Calculated properties

Within DFT (LDA), thallium substituting for indium (TlIn) in chalcopyrite InCuTe2 (on 1 of 10 sublattice sites) (remark: doubtful: it includes the strain energy of another functional's geometry) is found to have a substitution energy E_sub of 0.6 eV.

Te substituting for Se in SbSeCl [P63mc] (1 in 18) was studied in PET-OMat-S+D3(BJ) (machine-learned potential), where its substitution energy E_sub equals 0.2 eV.

Cd substituting for Al in AlBNP [R3m] (1 in 13) was studied in DFT (LDA) (remark: doubtful: it includes the strain energy of another functional's geometry), where its substitution energy E_sub equals 3.0 eV.

Indium substituting for silicon (InSi) in Cu2MgSiSe4 [Pmn21] (on 1 of 4 sublattice sites) was studied in rMS-RPBEl (remark: doubtful: it includes the strain energy of another functional's geometry), where its substitution energy E_sub equals 0.2 eV.

Within DFT-r2SCAN, As substituting for Sb (9-fold site) in BaPd6Sb4 [P-6m2] (1 in 12) is found to have a substitution energy E_sub of 0.4 eV.

Cobalt substituting for nickel (CoNi) (next to 6 Fe and 6 Ni) in Ni7Fe2 [P-31m] (on 1 of 21 sublattice sites) was studied in DFT-PBEsol, where its substitution energy E_sub equals 0.1 eV.

Within DFT-r2SCAN, niobium substituting for tantalum (NbTa) in Ta2Ti3C4 [C2/m] (on 1 of 6 sublattice sites) is found to have a substitution energy E_sub of 0.1 eV.

Within PET-OMat-S (machine-learned potential), copper substituting for zinc (CuZn) in ZnCaSi [P63/mmc] (on 1 of 8 sublattice sites) is found to have a substitution energy E_sub of 0.1 eV.

Silicon substituting for arsenic (SiAs) (site 2 of 3) in CuPt3Ca2As4 [C222] (on 1 of 12 sublattice sites) was studied in DFT-r2SCAN, where its substitution energy E_sub equals -0.5 eV.

Sulfur substituting for chromium (SCr) in Cr2K2O7 [C2/c] (on 1 of 8 sublattice sites) was studied in DFT-PBEsol, where its substitution energy E_sub equals 1.0 eV.

Within AM05, zinc substituting for silver (ZnAg) (site 1 of 2) in SnAg3 [I4/mmm] (on 1 of 24 sublattice sites) (remark: doubtful: it includes the strain energy of another functional's geometry) is found to have a substitution energy E_sub of 0.3 eV.

Nickel substituting for iron (NiFe) in IrFe3Sc2 [R-3m] (on 1 of 12 sublattice sites) was studied in DFT-r2SCAN (remark: doubtful), where its substitution energy E_sub equals -0.2 eV.

Within OFR2, titanium substituting for chromium (TiCr) in C11b AlCr2 (on 1 of 18 sublattice sites) (remark: doubtful: it includes the strain energy of another functional's geometry) is found to have a substitution energy E_sub of 0.2 eV.

Within HSE06+D3(BJ), Te substituting for Se (site 6 of 7) in Ti2Pt2SSe7 [P3m1] (1 in 21) is found to have a substitution energy E_sub of 0.7 eV.

Within DFT-HSE06, hafnium substituting for calcium (HfCa) in In3AgAu2YCa2 [Cm] (on 1 of 6 sublattice sites) is found to have a substitution energy E_sub of 0.7 eV.

Nickel substituting for copper (NiCu) in CuSrGe [P4/nmm] (on 1 of 8 sublattice sites) was studied in DFT-r2SCAN, where its substitution energy E_sub equals -0.1 eV.

Within r²SCAN+SOC, aluminum substituting for magnesium (AlMg) in IrMgP [Pnma] (on 1 of 8 sublattice sites) (remark: doubtful: it includes the strain energy of another functional's geometry) is found to have a substitution energy E_sub of 1.1 eV.

Within r²SCAN+SOC, phosphorus substituting for sulfur (PS) in kesterite-type SnZnCu2S4 (on 1 of 16 sublattice sites) (remark: doubtful: it includes the strain energy of another functional's geometry) is found to have a substitution energy E_sub of 1.3 eV.

Within rev-vdW-DF2, cobalt substituting for chromium (CoCr) in CrRb2H5 [P4/mmm] (on 1 of 4 sublattice sites) (remark: not the ground state; doubtful: it includes the strain energy of another functional's geometry) is found to have a substitution energy E_sub of -0.3 eV.

Indium substituting for tin (InSn) in SnSiTe3 [P-1] (on 1 of 6 sublattice sites) was studied in DFT-HSE06 (remark: doubtful: it includes the strain energy of another functional's geometry), where its substitution energy E_sub equals 0.2 eV.

Germanium substituting for arsenic (GeAs) (8-fold site) in Rh4CaAs3 [P4/mmm] (on 1 of 12 sublattice sites) was studied in DFT-r2SCAN, where its substitution energy E_sub equals -0.3 eV.

Tungsten substituting for hafnium (WHf) in Ti4HfC5 [R-3m] (on 1 of 4 sublattice sites) was studied in DFT-HSE06, where its substitution energy E_sub equals 1.2 eV.

W substituting for Nb in Nb2Ru6B [Fm-3m] (1 in 8) was studied in DFT-PBEsol, where its substitution energy E_sub equals 0.7 eV.

Within GAM, Si substituting for P in HgSbP [P3m1] (1 in 24) (remark: doubtful: it includes the strain energy of another functional's geometry) is found to have a substitution energy E_sub of 0.2 eV.